ε-HfH2 (I4/mmm); DFT-PBEsol; bulk modulus: 155 GPa
HfSTe (F-43m); PET-OMAD-S (machine-learned potential); bulk modulus: 37 GPa